Si-Si scission by F⁻(aq) (Si model cluster: SiH(SiH3)2-SiH3), 1 further explicit water, etchant at 1 mol/L, associative path | LC-ωPBE-D3(BJ)/SMD//B3LYP-D4 (remark: this method missed its lab check; with so few waters the barrier may be far off) | Gibbs free energy of activation ΔG‡ at 25 °C for the greatest climb from the reactants or any previously reached minimum: 97.0 kJ/mol | log10 of the reaction rate per bond in 1/s from the Eyring equation at 25 °C with 1 M etchant: -4.2
amorphous In-Ga-Zn-O (In:Ga:Zn = 1:2:1), O atom (bonded to 3 Ga at 1.87 to 1.89 Å), defect-free, quenched sample 6 | r²SCAN with semicore states (remark: such values missed their lab check; a learned potential made the glass) | oxygen-17 quadrupolar coupling C_Q: 6.33 MHz
a-InGaZnO4 surface at a coverage of 6.9 OH/nm², band of the O-H stretch of hydrogen-bonded OH bonded to In and Zn (one mode per cell) at the reacting site before the step O-H* + AlMe3 → O-AlMe2* + CH4, 1.2 nm² cell | r²SCAN+rVV10 (remark: not checked against measurements; one small patch, and a learned potential made the glass) | out-of-plane IR intensity per cell: 7.1 km/mol
ZnSe (F-43m) with a substitutional lithium concentration of 1.4×10²¹ cm⁻³ (6.25% of the zinc sublattice), periodic array of neutral dopants, at the undoped r2SCAN lattice, no spin-orbit coupling | LAK on r²SCAN geometries (remark: not checked against measurements) | v_doped/v_undoped (band velocity at the Fermi surface, supercell folding corrected): 0.94 | spectral weight of the unfolded band at the Fermi surface: 93 % | Li contribution to the band at the Fermi level: 0.9 % | percentage contribution of the replaced atom to the undoped band at the Fermi level: 1.5 %
(-111) crystal plane of beta-phase ZrF4, as a surface, reaction Zr(NH3)2* + 4 F* → Zr vacancy + ZrF4(NH3)2(g) at a top Zr atom (originally bonded to 6 F), 1.80 nm² cell | RPBE//r²SCAN+rVV10 (remark: not checked against measurements; a state may be metastable) | etch product desorption energy: 0.24 eV
V_O + H near the interface of a-HfO2 on a-Al2O3, 5.5 Å into the amorphous HfO2 from interface 1 | HISS (remark: one site in one model; a metastable level in HSE06; the passivant doesn't stay bonded at the defect; includes a wider rearrangement of the stack; its depth differs with its charge; the same calculation in HSE06 missed its lab check) | (+2/+1) charge transition level above the VBM of amorphous HfO2: 2.65 eV
a-HfO2 with OH coverage of 6.7 nm⁻², surface Hf atom (bonded to 7 O; 2.6 Å below the adsorbate-free surface's top heavy atom) beside intact adsorbed Ta(NMe2)5, coverage 0.84 per nm² | HSE06 ΔSCF on r²SCAN+rVV10 geometries (remark: its lab check passed, but had no case like this; one small patch, and a learned potential made the glass; its calibration, in a metal, may not carry over; a bond of the surface opens; less sure for a transition metal in a compound) | Hf 4f7/2 BE (vs. E_vac of the adsorbate-free surface, one-point calibration to experiment): 21.09 eV
hydroxylated α-cristobalite SiO2(101) (single silanols, 4.9 OH/nm²), reaction O-SiHCl2* + NH3 → O-SiCl2(NH2)* + H2 (co-reactant's ligand exchange; following O-H* + SiHCl3 → O-SiHCl2* + HCl; the grafted Si is bonded to one O of the surface), 1.63 nm² cell | HSE06-D3(BJ)//r²SCAN+rVV10 with a ωB97M-V cluster correction (remark: not checked against measurements) | E_ads before reaction (negative = bound): -0.69 eV | net energy change from isolated reactants to isolated products: -0.70 eV | reaction energy ΔE from non-interacting reactants to adsorbed products, desorption not included: -0.80 eV | ΔE for desorption of the volatile product: 0.10 eV
short-circuited bottom SrRuO3(001) (SrO-terminated) / tetragonal P4mm BaTiO3(001) / top Al(001) capacitor, 17 cation planes thick, ending in TiO2, cubic perovskite SrRuO3 and fcc Al strained to fit the film, abrupt single-domain model, polarized away from the top interface | PBEsol on r²SCAN+rVV10 geometries (remark: not checked against measurements; an electrode reconstructed; sensitive to spin; carriers spilled into the film in r2SCAN+rVV10, so barriers and fields reflect a pinned band edge, not the interface) | out-of-plane electric field in the film (negative when opposite to the polarization): 1.0 MV/cm
α-Al2O3 in R-3c, Hf on Al's site next to Zr on Al's site, charge -1, spin 1/2, about C1 symmetry, nucleus: Hf with 6 O at 2.06 to 2.21 Å, part of the defect, 2.56 Å from the atom with the most spin | r²SCAN on HSE06 geometries | spin density integrated over the atom's Voronoi cell: 0.272 electrons
*N2H4 → *NH2NH + *H on C2H5*-precovered Ru(10-15), 5.9 C2H5* nm⁻², 1.35 nm² cell | r²SCAN+rVV10//rev-vdW-DF2 (remark: the same calculation in rev-vdW-DF2 missed its lab check on clean surfaces' barriers; the layer rearranges into a lower form than its reference; the layer rearranges into a higher form than its reference, and a lower one may exist; the layer has a lower arrangement that the search missed; the barrier may be too high, as the path starts above the reactants' lowest state; the search may have missed a lower arrangement of the layer) | Ea,rev (from separately adsorbed products): 1.54 eV
silicon-I, Si_{i}-As_{Si} pair, net spin 1 μB at charge +2 and 0 μB at charge +1, in a metastable form at charge +1 | DD-r²SCAN (remark: one charge is never the lowest (negative U); it has rearranged away from the named sites; the pair isn't bound at some charges; such values missed their lab check) | PL band width W(0 K) for electron capture by the +2 state: 0.12 eV
interstitial H near the interface of SiO2 on relaxed Si0.5Ge0.5(001), 1.0 Å into the amorphous SiO2 from interface 2, bonded to 1 Ge + 1 Si at charge +1, bonded to 1 Si at charge -1 | TASK (remark: one site in one model; shallow levels aren't counted) | most stable defect charge state with the Fermi energy at the valence-band maximum of Si0.5Ge0.5: 1 e | equilibrium charge state with EF at the conduction band edge of Si0.5Ge0.5: -1 e
the reaction Mo(PF3)6* → Mo(PF3)5* + PF3* on Mo(110) precovered with 3.4 I per nm², 1.75 nm² cell | harmonic transition-state theory on RPBE//rev-vdW-DF2 (remark: an adsorbed state may be short-lived; the barrier may be too high, as the path starts above the reactants' lowest state; only an estimate, as no saddle converged) | common logarithm of the rate constant of the back reaction in s⁻¹ per site, at 300 °C and unit coverages: 10.5
boron nitride in F-43m, cubic, S_{N}-C_{B} pair, in its lowest form at each charge | DD-r²SCAN (remark: the pair may not be bound; not checked against measurements) | algebraically smallest eigenvalue of Pij, the elastic dipole tensor, in the +2 charge state with EF at the valence-band edge (positive if the crystal expands): 21.2 eV | P2 (principal elastic dipole components ordered P1 ≤ P2 ≤ P3, positive = expansive), q = +2, EF = E_VBM: 21.5 eV | largest principal value of the elastic dipole tensor in charge state +2 with the Fermi level at the VBM (positive for lattice expansion): 21.5 eV
Zr substituting for one Ir atom at a depth of 3.5 Å in Si-terminated IrSi(011), axes b < a < c | rev-vdW-DF2 (remark: a whole plane shifted sideways, so it may depend on the slab's size) | vertical position of Zr above the clean surface's outermost atoms: -3.28 Å | off-centre displacement of the zirconium atom: 0.32 Å | shortest d(Zr–Si): 2.65 Å | shortest d(Zr–Ir): 2.70 Å | Zr Bader charge: 1.52 e | Δr_max (host atoms): 0.50 Å
the reaction Ni(iPr-dad)2(g) + Al(CH3)3(g) → NiAl(s) + 4 CH3CH(CH3)NCH2(g) + 2/3 CH3CCH(g) + 1/2 C2H4(g) + 1/6 H2(g), iPr-dad: 1,4-diisopropyl-1,4-diazabutadiene | ωB97M(2) with measured sublimation enthalpies and rev-vdW-DF2's formation energy of the solid (remark: the same calculation in ωB97M-V missed its lab check) | enthalpy of reaction at 298 K: 1.70 eV
In-Zn-O in the amorphous phase (In:Zn at. ratio 1:3), O atom (bonded to 1 In and 3 Zn at 1.97 to 2.18 Å), defect-free, quenched sample 7 | r²SCAN with semicore states (remark: such values missed their lab check; a learned potential made the glass) | oxygen-17 quadrupolar coupling C_Q: 3.55 MHz
c-indium oxide, point defect Ni_{i}, charge +2, 2 unpaired electrons, no free-carrier scattering, 1e20 defects/cm³ | HSE06 (partly with r²SCAN force constants) + T-matrix and Boltzmann transport (remark: the same calculation in r2SCAN missed its lab check on dopants that give free carriers; the defect's scattering is probably a little low; leaves out scattering by the defect's spin or reorientation) | average rate of phonon scattering by defects at 0.5 THz: 0.033 ns⁻¹ | average rate of phonon scattering by defects at 1 THz: 0.60 ns⁻¹ | average rate of phonon scattering by defects at 1.5 THz: 3.9 ns⁻¹ | average rate of phonon scattering by defects at 2 THz: 18 ns⁻¹ | average rate of phonon scattering by defects at 3 THz: 110 ns⁻¹ | average rate of phonon scattering by defects at 4 THz: 110 ns⁻¹
metal–ferroelectric–metal stack (P4mm PbZr0.5Ti0.5O3 (001) film, CoAl (001) electrodes with Co termination, short-circuited), 17 cation planes thick, ending in PbO, ordered alloy, CsCl-type CoAl strained to fit the film, abrupt single-domain model | PBEsol on r²SCAN+rVV10 geometries (remark: the same calculation in r2SCAN+rVV10 missed its lab check; sensitive to spin; includes any change in the interface's bonding) | change in electron Schottky barrier height on polarization reversal (P away from minus toward the electrode): 0.75 eV
gaseous SeCl(NiPr2), name: chloro(diisopropylamido)selenium | binary-encounter-Bethe (BEB) theory on Hartree-Fock orbitals with an ωB97M-V threshold (remark: not checked against measurements) | total electron impact ionisation cross-section at 10 eV: 0.380 Å² | total electron impact ionisation cross-section at 12 eV: 1.10 Å² | total electron impact ionisation cross-section at 15 eV: 3.17 Å² | total electron impact ionisation cross-section at 20 eV: 8.55 Å² | total electron impact ionisation cross-section at 30 eV: 16.5 Å² | total electron impact ionisation cross-section at 50 eV: 23.1 Å²
a-Si3N4 with 4.3 NH2/nm² and 4.3 NH/nm², etch step (*N)SiF3 + HF(g) + H2O(g) → *NH + H2O(g) + SiF4(g) (HF breaking the last Si-N back bond, with H2O as the proton's relay; once the site has reacted with 2 HF), at the Si that starts bonded to F at 1.58, F at 1.58, F at 1.58 and N at 1.67 Å, whose 1.67 Å bond breaks, 1.16 nm² cell | HSE06-D3(BJ)//r²SCAN+rVV10 (remark: r2SCAN+rVV10 missed its lab check on barriers; its edge-sharing tetrahedra may be unusually reactive; one patch of a glass that a learned potential made; one site of one small amorphous model; the surface is metastable, as it has a lower form) | relative TS energy (separated reactants = 0): 0.19 eV | ΔE‡_rev (adsorbed products → TS): 0.99 eV
elementary step Ta(CH3O)5(NH2)* → Ta(CH3OH)(CH3O)4(NH)* on the N termination of ε-TaN(10-11) | rev-vdW-DF2 (remark: this method puts whole depositions too far uphill) | ΔE_rxn (species adsorbed separately): 0.07 eV
Ni(CH2CHCH2)Cp adsorbed on Ni/Si-terminated NiSi(010) (axes b < a < c) | detailed balance with unit sticking on optB88-vdW//rev-vdW-DF2 (remark: the same calculation in rev-vdW-DF2 missed its lab check on binding energies) | log10(k_des/s⁻¹) at 200 °C: -7.9 | log10(k_des/s⁻¹) at 300 °C: -3.2 | log10(k_des/s⁻¹) at 400 °C: 0.1
loss of one H atom from adsorbed N2H4 to the Pt(111) surface, leaving NH2NH* and H* | r²SCAN+rVV10//rev-vdW-DF2 (remark: not checked against measurements) | ΔE_rxn (species adsorbed separately): -0.27 eV
wurtzite AlN in P63mc, Ca on Al's site next to S on N's site, in its lowest form at each charge | DD-r²SCAN (remark: the pair may not be bound; not checked against measurements) | relaxation volume (charge state +2, electron reservoir at the VBM): 24.3 Å³ | Ω_rel for q = +2 with EF at the conduction-band minimum: 38.3 Å³ | sensitivity of the defect formation energy to biaxial tensile strain in the (001) plane, charge state +2, electron chemical potential at the VBM: -361 meV/% | lowest slope of formation energy vs. tensile strain among defect orientations, uniaxial stress along [100], charge +2, Fermi level at the valence band maximum: -129 meV/% | maximum strain derivative of the defect formation energy over orientations, uniaxial tension along [100], charge state +2, Fermi level at the VBM: -128 meV/%
gas-phase reaction Ru(C2H5)Cp(CO)2 + Si(OH)(OSiH3)3 → Ru(C2H5)(OH)(CO)2 + Si(OSiH3)3(cyclo[CHCHCHCHCH]), second reactant: a molecular model of a lone silanol; surface modeled: silica | ωB97X-D3(BJ) (remark: another of the model's groups binds in the highest saddle, which may lie too low) | TS entropy at 298 K and 1 bar relative to separated reactants (singlet pathway, step 1 of 2): -234.9 J/(mol K) | zero-point energy contribution to the transition-state enthalpy relative to the separated reactants (singlet pathway, step 1 of 2): 4.3 kJ/mol
wurtzite gallium nitride, point defect Mn_{Ga}, charge +1, spin 3/2, about Cs symmetry, nucleus: Ga with 4 N at 1.93 to 2.02 Å, 3.18 Å from the atom with the most spin | HSE06 | e²qQ/h for ⁶⁹Ga: 22.6 MHz | EFG asymmetry (Vxx − Vyy)/Vzz: 0.05 | spin density integrated over the atom's Voronoi cell: 0.005 electrons | PAW-sphere s spin population of the atom: 0.003 electrons | p-orbital spin population in the atom's PAW sphere: 0.004 electrons | integrated d spin density inside the atomic PAW sphere: -0.001 electrons
bare (010) face of beta-Ga2O3, O atom (bonded to C; O-C 1.13 Å) of intact adsorbed Mo(CO)6, coverage 0.73 per nm² | HSE06 ΔSCF on r²SCAN+rVV10 geometries (remark: its lab check passed, but had no case like this; the surface is metastable, as it has a lower form; less sure, as electrons probably drifted into a level that the hole pulls down) | O 1s BE (vs. E_vac of the adsorbate-free surface, one-point calibration to experiment): 540.58 eV | O 1s relative binding energy (substrate line set to zero): 4.29 eV
gaseous [CuBr]2, name: copper monobromide dimer | binary-encounter-Bethe (BEB) theory on G0W0 levels//ωB97X-D3(BJ) (remark: not checked against measurements) | Maxwell-averaged electron ionisation rate coefficient ⟨σv⟩ at Te = 2 eV: 4.4e-16 m³/s | Maxwell-averaged electron ionisation rate coefficient ⟨σv⟩ at Te = 3 eV: 3.3e-15 m³/s | Maxwell-averaged electron ionisation rate coefficient ⟨σv⟩ at Te = 5 eV: 1.9e-14 m³/s | Maxwell-averaged electron ionisation rate coefficient ⟨σv⟩ at Te = 10 eV: 9.3e-14 m³/s
monoclinic zirconia, V_{O}-Ge_{Zr} pair, charge -1, spin 1/2, on the O site with 3 Zr at a mean 2.09 Å, about C1 symmetry, nucleus: Zr with 6 O at 2.04 to 2.28 Å, 2.89 Å from the atom with the most spin | r²SCAN on HSE06 geometries (remark: the sign means little, as η is near 1) | e²qQ/h (⁹¹Zr): 40.2 MHz
amorphous In-Ga-Zn-O (In:Ga:Zn = 4:2:3), H atom (neighbours Zn at 1.57 Å (which has 3 O), In at 2.16 Å (5 O); nearest O at 2.81 and 2.98 Å) at an O vacancy holding one H (charge 0; as H on metal; the missing O was bonded to 3 In and 1 Zn; nearest metals In at 1.9 Å, In at 2.4 Å, Zn at 2.5 Å, In at 2.6 Å and Zn at 3.6 Å) | LAK on r²SCAN geometries (remark: not checked against measurements; a learned potential made the glass; it may ionize in a larger cell; this form is never the stable one in HSE06) | isotropic hyperfine constant A_iso of ¹H: 99 MHz | ¹H A-tensor principal value (smallest by absolute value): 95.0 MHz | intermediate-magnitude principal value of the ¹H hyperfine tensor: 96.0 MHz | largest-magnitude principal value of the ¹H hyperfine tensor: 107 MHz